Simulation summary

| Crystal | Space group | System | Functional | Result |
|---|---|---|---|---|
| Ti3InO | Pm-3m | - | HSE06 | density of states within about 0.4 eV of the Fermi level 0.491 states/eV per atom; spin polarisation near the Fermi level 22.33 %; largest spin moment on one atom 0.944 μB |
| Lu2InSn3O6 | C2/m | -3% biaxial strain in the (010) plane | PBEsol+D3(BJ) | density of states within about 0.4 eV of the Fermi level 0.133 states/eV per atom |
| MoW$_{5}$N$_{6}$ | P$\bar{6}$m2 | - | BEEF-vdW | density of states within about 0.4 eV of the Fermi level 0.557 states/eV per atom |
| Sr4Ag3AuP2Sb2 | Imm2 | - | r²SCAN | density of states within about 0.4 eV of the Fermi level 0.071 states/eV per atom; highest zone-centre vibration of the computed cell 233.3 cm⁻¹; energy of mixing from Sr2Ag2PSb and Sr2Au2PSb in the P-6m2 structure 5.347 meV/atom |
| ZrAuGaSn | P-1 | - | LDA | density of states within about 0.4 eV of the Fermi level 0.443 states/eV per atom |
| ordered Al$_{0.5}$Ga$_{0.5}$Te | P4/mmm | - | LDA | density of states within about 0.4 eV of the Fermi level 0.350 states/eV per atom; highest zone-centre vibration of the computed cell 158.5 cm⁻¹ |
| GaPdPt$_{2}$ | Fmmm | - | r2SCAN+SOC | density of states within about 0.4 eV of the Fermi level 0.590 states/eV per atom |
| TiNb3W2Al2 | I4mm | - | r²SCAN | density of states within about 0.4 eV of the Fermi level 0.578 states/eV per atom; highest zone-centre vibration of the computed cell 336.8 cm⁻¹; energy of mixing from Ti2WAl and Nb2WAl in the P4/mmm structure -19.34 meV/atom |
| Cu$_{3}$Pt$_{2}$Co | Cmcm | - | r²SCAN | density of states within about 0.4 eV of the Fermi level 0.586 states/eV per atom; spin polarisation near the Fermi level -31.88 %; largest spin moment on one atom 2.109 μB |
| AlCuMo | P4/nmm | - | OFR2 | density of states within about 0.4 eV of the Fermi level 0.409 states/eV per atom |
| PbSc$_{4}$Ge$_{3}$ | Cm | - | r²SCAN | density of states within about 0.4 eV of the Fermi level 0.506 states/eV per atom; highest zone-centre vibration of the computed cell 272.8 cm⁻¹; energy of mixing from ScPb and ScGe in the Cmcm structure 67.18 meV/atom |
| RuCr$_{2}$ | Fd$\bar{3}$m | - | revTPSS | density of states within about 0.4 eV of the Fermi level 0.818 states/eV per atom |
| GaTl$_{2}$La$_{3}$ | P$\bar{3}$m1 | - | HSE06 | density of states within about 0.4 eV of the Fermi level 0.531 states/eV per atom |
| aluminum diboride | P6/mmm | - | r²SCAN | density of states within about 0.4 eV of the Fermi level 0.117 states/eV per atom; Drude plasma energy (mean over directions) 9.159 eV; Drude plasma energy (in the basal plane) 8.426 eV; Drude plasma energy (along c) 10.47 eV; resistivity times mean free path, ρλ (mean over directions) 9.227 10⁻¹⁶ Ω m²; resistivity times mean free path, ρλ (in the basal plane) 11.20 10⁻¹⁶ Ω m² |
| CoV$_{2}$ | I4/mcm | - | PBEsol | density of states within about 0.4 eV of the Fermi level 1.181 states/eV per atom |
| Cu$_{4}$CdCaO$_{6}$ | Pmm2 | -3% biaxial strain in the (100) plane | PBEsol+D3(BJ) | density of states within about 0.4 eV of the Fermi level 0.296 states/eV per atom |